Calculated properties

compound & space group & theory & result \\
\hline
K3La2AcS6 & C2/m & HSE06 & computed smallest direct gap 3.70 eV; computed band gap including spin-orbit coupling 3.51 eV; computed lowest direct energy gap with spin–orbit effects 3.66 eV \\
Li2AgVCl6 & R3, no. 146 & r2SCAN+U & electron effective mass in the ab plane 7.6 mₑ; electron m* (∥ c) 8.5 mₑ \\
TiNb3V8 & P3m1 & r2SCAN & modulus of rigidity 28.8 GPa; E 82.2 GPa; Poisson ratio 0.43; mass density 6.79 g cm⁻³; modulus of hydrostatic compression 186 GPa; A^U 0.33 \\
ZrPd6Zn5 & Cmmm & r2SCAN & imaginary part of the dielectric constant due to interband transitions at 0.5 eV 56; imaginary part of the dielectric constant due to interband transitions at 0.75 eV 31; imaginary part of the dielectric constant due to interband transitions at 1 eV 24; imaginary part of the dielectric constant due to interband transitions at 1.25 eV 25; imaginary part of the dielectric constant due to interband transitions at 1.5 eV 25; imaginary part of the dielectric constant due to interband transitions at 2 eV 24 \\
Cs3AlAs2 & P21/c & r2SCAN+rVV10 & enthalpy of formation -0.69 eV per atom \\
NiRuS4 & P21/c, no. 14 & r2SCAN & hole effective mass at 7° from the normal to the ab plane 0.61 mₑ; hole effective mass along the b axis 0.67 mₑ; mh* (7° from a) 0.93 mₑ \\
Li4BiSc3S8 & R-3m, no. 166 & r2SCAN & hull distance 21 meV per atom; E_coh 4.48 eV per atom; mass density 3.45 g cm⁻³; E_form (SOC) -1.685 eV per atom \\
Ta2WMo2Si3 & Ibam, no. 72 & r2SCAN & enthalpy of formation -0.47 eV per atom \\
Li3Y3ZrO8 & C222, no. 21 & r2SCAN shifted to the HSE06 gap & refractive index for 589 nm light polarised parallel to the a-axis 1.87; index of refraction for b-polarized light (589 nm) 1.87; refractive index at 589 nm for light polarized along c 1.88 \\
LaAuZn2Al & Imm2, no. 44 & r2SCAN & ε′(633 nm) -5.0; imaginary part of the dielectric function at 633 nm 15 \\
FeTi(PO4)2 & P21/m, no. 11 & r2SCAN+U & volume 11.9 Å^3/atom \\
FeNi & I41/amd, no. 141 & r2SCAN & 3d orbital population per Fe atom (occupied states) 6.7; DOS-weighted average of E − EF over occupied Fe 3d states -3.29 eV; 3d orbital population per Ni atom (occupied states) 8.8; DOS-weighted average of E − EF over occupied Ni 3d states -2.58 eV \\
BaDy2CoO5 & Pnma & r2SCAN+U shifted to the HSE06 gap & refractive index n (λ → ∞) 2.02; high-frequency dielectric constant ε∞ 4.09; real part of the complex refractive index at 589 nm 2.06; birefringence in the long-wavelength limit 0.036; Δn at 589 nm 0.041; constringence 35 \\
AgBiVO5 & P-1 & r2SCAN & spacing between the uppermost valence band and the next one of like spin 0.00 eV \\
Y2ZnAl3 & Fmmm & r2SCAN & 4d orbital population per Y atom (occupied states) 2.3; DOS-weighted average of E − EF over occupied Y 4d states -1.92 eV; 3d orbital population per Zn atom (occupied states) 9.9; DOS-weighted average of E − EF over occupied Zn 3d states -7.43 eV; 3p orbital population per Al atom (occupied states) 2.4; DOS-weighted average of E − EF over occupied Al 3p states -2.50 eV \\
Li2FeSiO4 & Pmn21, no. 31 & r2SCAN+U & conduction-band density-of-states effective mass 0.67 mₑ; effective density of states in the conduction band at 300 K 1.4e+19 per cm³; energy separation to the next conduction band of the same spin 0.15 eV; effective hole mass 31 mₑ; DOS effective mass m*_DOS (holes) 23 mₑ; effective density of states for holes at T = 300 K 2.8e+21 per cm³ \\